formula; space group; system; functional; remark; result
Zn2Si2P3Sb; No. 5; -; AM05; -; mean electron mass 0.26 m_e
HfFeIrIn; No. 216; (110) plane strained biaxially by +2.4%; PET-MAD-S 1.6 (machine-learned potential); -; "energy relative to the unstrained cell 18.91 meV/atom; mean in-plane stress, positive in tension 7.586 GPa"
SrY2Al9; No. 166; -; TM; -; density of states within about 0.4 eV of the Fermi level 0.458 states/eV per atom
SrMgZn2; No. 160; -; DFT-r2SCAN; -; volume 25.4 Å³/atom
Zn4SeS2Te; No. 8; -; DFT-r2SCAN; -; volume 22.5 Å³/atom
Sc2Y3AlN6; No. 65; -; DD-PBE0; -; calculated smallest direct gap 1.179 eV
CaAg3Ga2; No. 65; (001) plane strained biaxially by +2%; DFT-r2SCAN; doubtful; lowest optical phonon at the zone centre (negative if imaginary) 51.66 cm⁻¹
LaSc2Al3N6; No. 156; -; PET-OMAD-S (machine-learned potential); -; energy of formation -1.39 eV/atom